DFT results

Crystal, Symmetry, Functional, Formation energy from the elements [eV/atom]
BiSbTe3, "Pnma, orthorhombic", DFT (r2SCAN), -0.2
CeCoAl4Si2 (cerium cobalt aluminum silicide), "P4/mmm, tetragonal", DFT (r2SCAN), -0.5